Calculated properties

formula; space group; case; theory; density of states N(E) averaged over approximately EF ± 0.4 eV [states/eV per atom]
BaGaPd; P6_3/mmc, #194; Sr_Ba center, 25% Sr substitution; r²SCAN; 0.730